crystal & space group & case & theory & theoretical electronic band gap [eV] & observed \\
\hline
ordered Ba$_{0.5}$Sr$_{0.5}$TiO$_3$ & P4/mmm & superlattice with 1/1 periodicity & HSE03 & 3.01 & Ba0.5Sr0.5TiO3 (alloy, Pm-3m): optical gap 3.96 eV (film) \\
InAlAs2 & Pmc21 & - & HSE06@PBE & 1.46 & - \\
YAgSn & P6$_3$mc & - & r2SCAN & 0.00 & - \\
HCaOCl & P6$_3$mc & - & GW (G₀W₀@PBE) & 7.86 & - \\
BiSb & P2/m & superlattice with 1/1 periodicity & HSE06 & 0.00 & - \\
WO$_3$ & R$\bar{3}$c & - & r²SCANh & 1.82 & WO3 (monoclinic): band gap 2.6 eV (approximate value) \\
ordered MoSTe$_{0.5}$Se$_{0.5}$ & P3m1 & superlattice with 2/2 periodicity & HSE06@PBE & 0.66 & - \\
KLaSn$_2$O$_6$ & P4/mmm & - & HSE06@PBE & 3.18 & - \\
Al$_2$GeI$_2$ & - & atomically thin sheet, bilayer, 180° twist, I on top of I & LDA (VWN) & 0.00 & - \\
Al3PAs2 & I-4m2 & - & HSE06@PBE & 2.15 & - \\
BaSrHfSnO$_6$ & R$\bar{3}$m & superlattice with 2/2 periodicity & PBE0@PBE & 5.50 & - \\
BiSbSeTe2 & - & sheet & PBE+D3 & 0.83 & - \\